Hg<sub>2</sub>As<sub>3</sub>P (space group P2<sub>1</sub>) / perturbation theory (r²SCAN) / electronic permittivity, as AMSET was given it 14.1
chalcopyrite BeSnAs<sub>2</sub>, temperature: 600, bands: hse06, carriers: electrons, doping: 19 / perturbation theory (r²SCAN) / electronic permittivity, as AMSET was given it 11.4
NaAgIn<sub>2</sub>Se<sub>4</sub> (space group R-3m), temperature: 600, bands: hse06, carriers: holes, doping: 19 / perturbation theory (r²SCAN) / electronic permittivity, as AMSET was given it 8.8
Y<sub>3</sub>Au<sub>3</sub>Bi<sub>4</sub> (space group I-43d), temperature: 300, bands: hse06, carriers: holes, doping: 19 / perturbation theory (r²SCAN) / electronic permittivity, as AMSET was given it 29.8
NaLi<sub>2</sub>Bi (space group Fm-3m), temperature: 300, bands: hse06, carriers: electrons, doping: 19 / perturbation theory (r²SCAN) / electronic permittivity, as AMSET was given it 9.6
Y<sub>2</sub>Sc<sub>2</sub>Te<sub>3</sub>Se<sub>2</sub>S<sub>2</sub> (space group P-1), temperature: 600, bands: hse06, carriers: holes, doping: 19 / perturbation theory (r²SCAN) / electronic permittivity, as AMSET was given it 20.8
alpha-GeTe, temperature: 900, bands: hse06, carriers: electrons, doping: 19 / perturbation theory (r²SCAN) / electronic permittivity, as AMSET was given it 36.9
Pb3O4 (space group P42/mbc) / perturbation theory (r²SCAN) / electronic permittivity, as AMSET was given it 5.3
cubic perovskite BaSnO<sub>3</sub> / perturbation theory (r²SCAN) / electronic permittivity, as AMSET was given it 4.3
Zn<sub>2</sub>GeSe<sub>4</sub> (space group I-42m), temperature: 900, bands: hse06, carriers: electrons, doping: 19 / perturbation theory (r²SCAN) / electronic permittivity, as AMSET was given it 6.7
Ag<sub>3</sub>Au<sub>3</sub>Ge<sub>4</sub>Si<sub>6</sub>P<sub>12</sub> (space group R3m), temperature: 900, bands: hse06, carriers: holes, doping: 19 / perturbation theory (r²SCAN) / electronic permittivity, as AMSET was given it 18.1
Ru2ZrSi (space group Fm-3m), temperature: 900, bands: hse06, carriers: holes, doping: 19 / perturbation theory (r²SCAN) / electronic permittivity, as AMSET was given it 27.5
GeSiTe3 (space group C2), temperature: 600, bands: hse06, carriers: electrons, doping: 19 / perturbation theory (r²SCAN) / electronic permittivity, as AMSET was given it 9.1
ZrAuAl (space group F-43m), temperature: 900, bands: hse06, carriers: holes, doping: 19 / perturbation theory (r²SCAN) / electronic permittivity, as AMSET was given it 19.6
CuAs<sub>2</sub> (space group P2<sub>1</sub>/c), temperature: 600, bands: hse06, carriers: electrons, doping: 19 / perturbation theory (r²SCAN) / electronic permittivity, as AMSET was given it 19.6
Th3P4 (space group I-43d), temperature: 600, bands: hse06, carriers: electrons, doping: 19 / perturbation theory (r²SCAN) / electronic permittivity, as AMSET was given it 18.7
Sn<sub>2</sub>TeSe (space group Pmc2<sub>1</sub>), temperature: 600, bands: hse06, carriers: electrons, doping: 19 / perturbation theory (r²SCAN) / electronic permittivity, as AMSET was given it 18.4
CuAu<sub>3</sub>Ga<sub>2</sub>Al<sub>2</sub>Te<sub>8</sub> (space group P2) / perturbation theory (r²SCAN) / electronic permittivity, as AMSET was given it 12.1
PdBr2 (space group R-3) / perturbation theory (r²SCAN) / electronic permittivity, as AMSET was given it 6.4
alpha-Al<sub>2</sub>O<sub>3</sub> (space group R-3c), temperature: 300, bands: hse06, carriers: electrons, doping: 19 / perturbation theory (r²SCAN) / electronic permittivity, as AMSET was given it 3.1
stannite-type Cu<sub>2</sub>CdSiTe<sub>4</sub>, temperature: 600, bands: hse06, carriers: electrons, doping: 19 / perturbation theory (r²SCAN) / electronic permittivity, as AMSET was given it 10.8
AcP (space group Fm-3m), temperature: 600, bands: hse06, carriers: electrons, doping: 19 / perturbation theory (r²SCAN) / electronic permittivity, as AMSET was given it 13.1
ZnSb<sub>2</sub> (space group P2<sub>1</sub>/c), temperature: 300, bands: hse06, carriers: holes, doping: 19 / perturbation theory (r²SCAN) / electronic permittivity, as AMSET was given it 13.9
PbSnGe<sub>2</sub>Te<sub>4</sub> (space group R3m), temperature: 600, bands: hse06, carriers: holes, doping: 19 / perturbation theory (r²SCAN) / electronic permittivity, as AMSET was given it 34.8
Cs<sub>4</sub>HgGa<sub>12</sub>Sb<sub>6</sub>P<sub>4</sub> (space group I-43m), temperature: 900, bands: hse06, carriers: electrons, doping: 19 / perturbation theory (r²SCAN) / electronic permittivity, as AMSET was given it 14.6
chalcopyrite ZnSiSb<sub>2</sub>, temperature: 600, bands: hse06, carriers: holes, doping: 19 / perturbation theory (r²SCAN) / electronic permittivity, as AMSET was given it 14.4
Tl2SrPbSi2Te6 (space group P-31c), temperature: 600, bands: hse06, carriers: electrons, doping: 19 / perturbation theory (r²SCAN) / electronic permittivity, as AMSET was given it 8.9
CuPt-ordered InGaP<sub>2</sub> / perturbation theory (r²SCAN) / electronic permittivity, as AMSET was given it 9.7
Cd<sub>2</sub>AuGaTe<sub>4</sub> (space group I-4), temperature: 600, bands: hse06, carriers: holes, doping: 19 / perturbation theory (r²SCAN) / electronic permittivity, as AMSET was given it 10.7
HgZnAs<sub>4</sub> (space group P4<sub>1</sub>), temperature: 600, bands: hse06, carriers: electrons, doping: 19 / perturbation theory (r²SCAN) / electronic permittivity, as AMSET was given it 12.8
NaInSb<sub>3</sub>As (space group Pnma), temperature: 600, bands: hse06, carriers: electrons, doping: 19 / perturbation theory (r²SCAN) / electronic permittivity, as AMSET was given it 12.4
RhSbTe (space group P213), temperature: 600, bands: hse06, carriers: electrons, doping: 19 / perturbation theory (r²SCAN) / electronic permittivity, as AMSET was given it 23.2